First-principles data

According to HSE06 (relaxed in HSE06), an O2_i molecule in a-In-Ga-Zn-O at an In:Ga:Zn atomic ratio of 10:1:1 (remark: a learned potential made the glass; not checked against measurements, and a related check on crystals missed) has a σ[ε(0/-2)] across void-adjacent sites of 0.17 eV and a σ[ε(-1/-2)] across void-adjacent sites of 0.30 eV. According to HSE, an O2_i molecule in a-In-Ga-Zn-O at an In:Ga:Zn atomic ratio of 1:3:6 (remark: a learned potential made the glass; not checked against measurements, and a related check on crystals missed) has a σ[ε(0/-2)] across void-adjacent sites of 0.30 eV, a σ[ε(0/-1)] across void-adjacent sites of 0.32 eV and a σ[ε(-1/-2)] across void-adjacent sites of 0.39 eV.